r2SCAN+U run on La2MgMoO6 (P21/c) finished: O 2p PDOS per atom integrated over occupied states = 4.9, occupied O 2p band centre relative to the VBM = -3.47 eV
r²SCAN run on YSc3Zn4 (P4/mmm) finished: Y 4d PDOS per atom integrated over occupied states = 2.8, centre of gravity of the occupied Y 4d states with respect to the Fermi energy = -1.85 eV, Sc 3d PDOS per atom integrated over occupied states = 2.1, centre of gravity of the occupied Sc 3d states with respect to the Fermi energy = -1.55 eV, Zn 3d PDOS per atom integrated over occupied states = 9.9, centre of gravity of the occupied Zn 3d states with respect to the Fermi energy = -7.23 eV
r2SCAN+rVV10 run on CsTl2ZnBr5 (I4/mcm) finished: Cs 5p PDOS per atom integrated over occupied states = 6.0, occupied Cs 5p band centre relative to the VBM = -6.80 eV, Tl 6s PDOS per atom integrated over occupied states = 1.9, occupied Tl 6s band centre relative to the VBM = -3.45 eV, Tl 6p PDOS per atom integrated over occupied states = 0.8, Zn 3d PDOS per atom integrated over occupied states = 10
r²SCAN run on BaOs(PO4)2 (C2/m) finished: Ba 5p PDOS per atom integrated over occupied states = 6.0, occupied Ba 5p band centre relative to the VBM = -12.32 eV, Os 5d PDOS per atom integrated over occupied states = 5.6, occupied Os 5d band centre relative to the VBM = -3.69 eV, P 3p PDOS per atom integrated over occupied states = 1.0, occupied P 3p band centre relative to the VBM = -7.19 eV
r²SCAN run on Zr2PtGa3 (Fmmm) finished: Ga 4p PDOS per atom integrated over occupied states = 2.3, centre of gravity of the occupied Ga 4p states with respect to the Fermi energy = -3.62 eV
r²SCAN run on La3GaOS5 (Pnma) finished: Ga 4p PDOS per atom integrated over occupied states = 1.3, occupied Ga 4p band centre relative to the VBM = -4.19 eV, O 2p PDOS per atom integrated over occupied states = 4.7, occupied O 2p band centre relative to the VBM = -2.50 eV, S 3p PDOS per atom integrated over occupied states = 4.6, occupied S 3p band centre relative to the VBM = -2.08 eV
r²SCAN run on IrCuGa3 (C2/m) finished: Ga 4p PDOS per atom integrated over occupied states = 2.2, centre of gravity of the occupied Ga 4p states with respect to the Fermi energy = -4.16 eV
r2SCAN+rVV10 run on CuC10N2H6Br6 (P-1) finished: H 1s PDOS per atom integrated over occupied states = 0.7, occupied H 1s band centre relative to the VBM = -6.72 eV, Br 4p PDOS per atom integrated over occupied states = 5.2, occupied Br 4p band centre relative to the VBM = -2.28 eV
r²SCAN run on Ca2ScAu4Ga3 (P-4m2) finished: Ga 4p PDOS per atom integrated over occupied states = 2.8, centre of gravity of the occupied Ga 4p states with respect to the Fermi energy = -2.93 eV
r²SCAN run on Au3GaAl (Pmmn) finished: Al 3p PDOS per atom integrated over occupied states = 2.2, centre of gravity of the occupied Al 3p states with respect to the Fermi energy = -4.28 eV
r2SCAN+rVV10 run on C8H8N18O8 (P-1) finished: N 2p PDOS per atom integrated over occupied states = 3.2, occupied N 2p band centre relative to the VBM = -5.71 eV
r²SCAN run on Pd4BBi (C2/c) finished: Pd 4d PDOS per atom integrated over occupied states = 9.3, centre of gravity of the occupied Pd 4d states with respect to the Fermi energy = -3.11 eV, B 2p PDOS per atom integrated over occupied states = 2.3, centre of gravity of the occupied B 2p states with respect to the Fermi energy = -4.83 eV, Bi 6s PDOS per atom integrated over occupied states = 1.8, centre of gravity of the occupied Bi 6s states with respect to the Fermi energy = -10.97 eV
r²SCAN run on LaY2Pd2AgIn3 (Amm2) finished: In 5p PDOS per atom integrated over occupied states = 2.3, centre of gravity of the occupied In 5p states with respect to the Fermi energy = -2.20 eV
r²SCAN run on Ta5Cu4Ge4 (I4/m) finished: Ge 4p PDOS per atom integrated over occupied states = 3.2, centre of gravity of the occupied Ge 4p states with respect to the Fermi energy = -4.29 eV
r2SCAN+rVV10 run on Fr6ICl5 (C2/m) finished: I 5p PDOS per atom integrated over occupied states = 5.7, occupied I 5p band centre relative to the VBM = -0.10 eV, Cl 3p PDOS per atom integrated over occupied states = 5.8, occupied Cl 3p band centre relative to the VBM = -0.86 eV
r²SCAN run on Mo6Ni3IrN2 (P21) finished: Mo 4d PDOS per atom integrated over occupied states = 5.0, centre of gravity of the occupied Mo 4d states with respect to the Fermi energy = -3.06 eV, Ni 3d PDOS per atom integrated over occupied states = 8.8, centre of gravity of the occupied Ni 3d states with respect to the Fermi energy = -1.95 eV, Ir 5d PDOS per atom integrated over occupied states = 7.9, centre of gravity of the occupied Ir 5d states with respect to the Fermi energy = -3.49 eV